Crystal; Symmetry; System; Functional; EPC constant λ; Electron mean free path (EMFP) at room temperature [nm]; lab value
cubic PdBe5; F-43m, no. 216; -; PBEsol; 0.247; 12.17; -
cubic Zn2AgPd; Fm-3m, no. 225; -; r²SCAN; 0.369; 13.41; -
rock-salt hafnium(III) nitride; Fm-3m, no. 225; -; r²SCAN; 0.956; 4.350; -
cubic ruthenium monoaluminide; P213, no. 198; -; PBEsol; 0.421; 3.134; -
orthorhombic ZnCu3; Pmm2, no. 25; -; PBEsol; 0.181; 27.44; -
orthorhombic AlCuW; Imma, no. 74; -; r²SCAN; 0.242; 8.994; -
face-centered cubic palladium; -; -; r²SCAN; 0.384; 7.739; -
alpha-zirconium; P63/mmc, no. 194; +1.5% [11-20]/[0001] shear strain; PBEsol; 0.719; 3.031; unstrained Zr (P63/mmc): electron–phonon coupling constant = 0.41 (empirical value)